Simulation summary

Q: What does r2SCAN meta-GGA give for Cs2InCrBr6 in Fm-3m (remark: not the ground state)?
A: The average volume per atom is 35.0 Å3/atom.

Task: estimate the DFT-LDA result for tetragonal Zr₂Pb in I4/mcm.
Answer: density of states within about 0.2 eV of the Fermi energy 0.570 states/eV per atom

Task: estimate the r2SCAN meta-GGA result for V4AlSn in I422 (on the lattice of Ta4AlSn).
Answer: B0 58 GPa

Task: estimate the PET-MAD-S 1.6 (machine-learned potential) result for triclinic ZnSnGePAs in P1.
Answer: formation energy from the elements -0.07 eV atom⁻¹

Task: estimate the r2SCAN+D4 result for monoclinic In₂Sb₂S₃Te₃ in P2/m (shear strain of +3.6% between the [100] and [010] directions).
Answer: density of states within about 0.2 eV of the Fermi energy 0.218 states/eV per atom

Task: estimate the MS1 result for monoclinic Mg₃CdHf₄Ni₆ in Pm (remark: doubtful: the average over energy may be far from the value at the Fermi level itself, and can even change the other way).
Answer: density of states within about 0.4 eV of the Fermi energy 0.651 states/eV per atom

Task: estimate the optB88-vdW result for LaNiO3 in R-3c.
Answer: density of states within about 0.2 eV of the Fermi energy 0.324 states/eV per atom

Q: What does DFT (PBEsol) give for tetragonal Ti₄TaGe₅ in P4/mmm (remark: doubtful)?
A: The index of refraction at 193 nm is 1.526.